## gas-phase reaction RuH(PF₃)₃⁻ → RuH(PF₃)₂ + PF₃⁻
ωB97M-V//ωB97X-D3(BJ) results
remark: not checked against measurements
fragmentation energy at 0 K: 4.84 eV

## gas-phase dissociation Ti(NEtMe)4⁻ → Ti(NEtMe)3 + NEtMe⁻
ωB97M-V//ωB97X-D3(BJ) results
remark: not checked against measurements
fragmentation energy at 0 K: 3.28 eV

## SnCl₂Br⁻(g) → SnClBr⁻(g) + Cl(g)
ωB97M-V//ωB97X-D3(BJ) results
remark: not checked against measurements
fragmentation energy at 0 K: 4.30 eV

## the gas-phase dissociation Ge(NMe2)2⁺ → Ge(NMe2) + NMe2⁺
ωB97M-V//ωB97X-D3(BJ) results
remark: not checked against measurements; a ground state's spin is unsure; the ion is taken intact, though it has a lower isomer
fragmentation energy at 0 K: 4.35 eV

## gas-phase dissociation SnH2Me2⁺ → SnHMe2 + H⁺
ωB97M-V//ωB97X-D3(BJ) results
remark: not checked against measurements
fragmentation energy at 0 K: 7.54 eV

## gas-phase dissociation VH3⁺ (rearranged) → VH2⁺ (rearranged) + H
ωB97M-V//ωB97X-D3(BJ) results
remark: not checked against measurements
fragmentation energy at 0 K: 2.15 eV

## gas-phase dissociation MoCl4(OEt)⁺ → MoCl4⁺ + OEt
ωB97M-V//ωB97X-D3(BJ) results
remark: not checked against measurements; far from the other functionals; a structure keeps a stray imaginary mode; the ion is at best metastable
fragmentation energy at 0 K: 2.35 eV

## gas-phase dissociation Al(iBu)2⁺ → Al(iBu)⁺ + iBu
ωB97M-V//ωB97X-D3(BJ) results
remark: not checked against measurements
fragmentation energy at 0 K: 3.43 eV

## gas-phase dissociation Si(nPr)Cl⁺ → Si(nPr) + Cl⁺
ωB97M-V//ωB97X-D3(BJ) results
remark: not checked against measurements
fragmentation energy at 0 K: 9.43 eV

## the gas-phase dissociation SF3Br⁺ → SF2Br + F⁺
ωB97M-V//ωB97X-D3(BJ) results
remark: not checked against measurements
fragmentation energy at 0 K: 11.56 eV

## gas-phase dissociation Ta(vinyl)Cl4⁻ → TaCl4⁻ + C2H3
ωB97M-V//ωB97X-D3(BJ) results
remark: not checked against measurements; a ground state's spin is unsure
fragmentation energy at 0 K: 3.13 eV

## cleavage of free WF₂Cl⁺ into WFCl and F with the charge retained on the F fragment
ωB97M-V//ωB97X-D3(BJ) results
remark: not checked against measurements; a ground state's spin is unsure
fragmentation energy at 0 K: 14.38 eV

## gas-phase fragmentation pathway [CuO]⁻ → [O]⁻ + Cu
ωB97M-V//ωB97X-D3(BJ) results
remark: not checked against measurements; unsure, as CCSD(T) disagrees
fragmentation energy at 0 K: 2.76 eV

## gas-phase dissociation BCl3(NCMe)⁻ → BCl3⁻ + MeCN, NCMe: acetonitrile
ωB97M-V//ωB97X-D3(BJ) results
remark: not checked against measurements
fragmentation energy at 0 K: 1.20 eV

## the gas-phase dissociation CH2=CHCN⁻ → C2H3⁻ + CN, parent molecule: acrylonitrile
ωB97M-V//ωB97X-D3(BJ) results
remark: not checked against measurements; more diffuse functions might bind the anion more; the ion is at best metastable; a dipole-bound anion wouldn't show in this basis
fragmentation energy at 0 K: 5.18 eV

## gas-phase dissociation ZnCl(StBu)⁺ → Zn(StBu) + Cl⁺
ωB97M-V//ωB97X-D3(BJ) results
remark: not checked against measurements
fragmentation energy at 0 K: 8.70 eV